First-principles data

With PBE+D3(BJ), we obtain for a substitutional As impurity at the C site (site 5 of 5) in C5Si in P3m1, No. 156 (+0.75% equibiaxial strain in (0001) ∥ cubic {111}, replacing 1 in every 45) (remark: doubtful: it includes the strain energy of another functional's geometry) a substitution energy of 4.1 eV.
Calculations on Mn2FeSn in Ama2, No. 40 with MACE-MPA-0 (machine-learned potential) yield a ΔHf of 0.1 eV atom⁻¹.
Calculations on a neutral C interstitial in Cu in Fm-3m (27-atom cell) with DFT-PBE yield a DOS within ~0.4 eV of EF of 0.311 states/eV per atom.
Calculations on HP3-silicon(IV) sulfide(110) surface (thickness t = 9.5 Å) with DFT-PBEsol yield a conduction band minimum below the vacuum level of 4.0 eV.
With r2SCAN+rVV10, we obtain for an isolated sheet of Ga2SeS in R3m, No. 160 (2L) (remark: doubtful) a conduction band minimum below the vacuum level of 3.7 eV.
Calculations on the (0001) surface of beta-Ge3N4 in P63/m (4.6 Å film) with DFT-r2SCAN yield a mean nearest-neighbor separation of 1.783 Å, a slab thickness d between the centres of the outermost atoms of 3.801 Å and a smallest interatomic separation of 1.725 Å.
With DFT-r2SCAN, we obtain for hcp metallic silver(10-10) surface (thickness t = 9.9 Å) (remark: doubtful) a DOS within ~0.2 eV of EF of 0.232 states/eV per atom.
With PBE+D3(BJ), we obtain for an isolated sheet of GaTaTe4 in P2/m, No. 10 (2L) a mean nearest-neighbor separation of 2.775 Å, a thickness between the outermost atoms of 10.03 Å and a mean interlayer spacing ⟨d⟩ of 6.573 Å.